Compound & Space group & Case & Functional & Remark & Result \\
\hline
Al$_3$GaS$_4$Te$_2$ & Cm, monoclinic & - & GGA-PBEsol & - & N(E) within ~0.2 eV of E$_F$ 0.049 states/eV per atom \\
Ge$_2$Sn$_7$C & R3m, rhombohedral & - & r²SCAN & - & formation enthalpy 0.37 eV per atom \\
Ga$_3$Al$_2$As$_5$ & R3m, rhombohedral & - & r²SCAN & doubtful: two programs disagree under PBEsol & lattice thermal conductivity κ$_L$ along c at 300 K 26.22 W/(m K) \\
IrSnS & P2$_1$/c, monoclinic & - & HSE & - & electron effective mass m* 1.88 m_e \\
Nb2Cr & I4/mcm & - & MACE-MPA-0 (machine-learned potential) & - & formation enthalpy 0.16 eV per atom \\
MgLa$_2$SiO$_6$ & I4/m, tetragonal & - & MS-PBEl & - & formation enthalpy -3.14 eV per atom \\
Ge$_3$Si$_5$ & I-42m, tetragonal & - & GFN1-xTB (tight binding) & without LO-TO splitting & highest Γ-point phonon frequency 413 cm-1 \\
Ti$_3$C$_2$ & R-3m, rhombohedral & - & r²SCAN & - & ρλ product along [001] 22.30 10⁻¹⁶ Ω m² \\
V4Au2CN & P-3m1 & - & N12 & - & volume per atom 12.0 Å^3/atom \\
In$_4$SnPb$_3$ & C222, orthorhombic & - & HSE & - & N(E) within ~0.4 eV of E$_F$ 0.442 states/eV per atom; energy of mixing ΔE$_{mix}$ (reference states: InSn and InPb, both in space group I41/amd) 2.172 meV/atom \\
La$_2$W$_4$SiGe$_3$C$_2$ & I4mm, tetragonal & uniaxially strained by +1.6% along [110] & rev-vdW-DF2 & - & N(E) within ~0.4 eV of E$_F$ 0.452 states/eV per atom \\
Ca$_2$AuPd & P4/mmm, tetragonal & - & HSE & - & volume per atom 23.4 Å^3/atom \\